Computed values

PET-OMat-S (machine-learned potential) predicts that the (11-20) facet of YTlGeBr6 in No. 149 (10.8 Å film) has a surface energy γ of 0.1 J m-2.